Crystal & Space group & System & Functional & Remark & Formation energy [eV per atom] \\
\hline
Ba$_{2}$TiSnO$_{6}$ & P4/mmm & - & SevenNet-0+D3(BJ) (machine-learned potential) & - & -2.79 \\
monoclinic MoTe$_{2}$ & - & two-dimensional (2D) nanosheet, 1 layer & DFT (LDA) & doubtful: it includes the strain energy of another functional's geometry & -0.22 \\